Calculated properties

Zr at the Hf position adjacent to an interstitial N atom in monoclinic hafnium(IV) oxide (charge +2, C1 symmetry, local vibrational mode: the highest of 2) was studied in HSE06 at r²SCAN's lattice (remark: its lab check passed, but had no case like this), where its harmonic wavenumber ν̃ equals 1171 1/cm.
Within r²SCAN+rVV10, the band of the antisymmetric Ga-C stretch of CH3 bonded to Ga (one mode per cell) at the reacting site after the step O-H* + GaMe3 → O-GaMe2* + CH4 on α-cristobalite SiO2(101) with 4.9 single silanols per nm² (1.6 nm² cell) (remark: such values missed their lab check in r2SCAN+rVV10; the product may have lower forms) is found to have a band position (harmonic approximation) of 614 1/cm and a harmonic band position after H → D exchange of 565 1/cm.
Within DFT-r2SCAN, an interstitial Fe atom adjacent to an interstitial H atom in diamond cubic elemental silicon (charge +1, Cs symmetry, local vibrational mode: the 2nd highest of 2, mainly a stretch of Si-H) is found to have a harmonic wavenumber ν̃ of 1253 1/cm, an ω_harm (64-site cell, 1 k-point) of 1300 1/cm and a harmonic LVM frequency ω after D-for-H substitution at the defect of 896 1/cm.
Within r²SCAN+rVV10, the band of the rock of CH3 bonded to N (the 2nd highest in wavenumber of 4 such; one mode per cell) at the reacting site after the step N-H* + SiMe2(NMe2)2 → N-SiMe2(NMe2)* + HNMe2 on β-Si3N4(0001) with 6.0 NH2 and 6.0 NH per nm² (1.5 nm² cell) (remark: such values missed their lab check in r2SCAN+rVV10; the product may have lower forms) is found to have a band position (harmonic approximation) of 1165 1/cm and a harmonic band position after H → D exchange of 932 1/cm.
B at the C position adjacent to a native C interstitial in 4H-carborundum (4H polytype, charge -1, Cs symmetry, local vibrational mode: the 2nd highest of 3 found about its light atoms) was studied in RPBE at r²SCAN's lattice, where its harmonic wavenumber ν̃ equals 1047 1/cm.
The band of the O-H stretch of OH bonded to two Al (the lower in wavenumber of 2 such; 3 modes per cell) at the reacting site before the step O-H* + MoF6 → O-MoF5* + HF on hydroxyl-covered (0001) face of alpha-Al2O3 with 15.3 bridged OH groups/nm² (computational cell 1.4 nm² in area) was studied in r²SCAN+rVV10 (remark: such values missed their lab check in r2SCAN+rVV10), where its intensity-weighted band centre (harmonic) equals 3806 1/cm, its anharmonicity-corrected wavenumber (Morse model) equals 3619 1/cm and its harmonic band position after H → D exchange equals 2769 1/cm.
The band of the rock of CH3 bonded to C (the highest in wavenumber of 3 such; one mode per cell) at the reacting site after the step AsH2C(CH3)3(g) → AsHC(CH3)3* + H* (at two bonded surface atoms (bare Al and bare As)) on clean AlAs(110) (computational cell 1.4 nm² in area) was studied in rev-vdW-DF2 (remark: the product may have lower forms), where its band position (harmonic approximation) equals 1138 1/cm.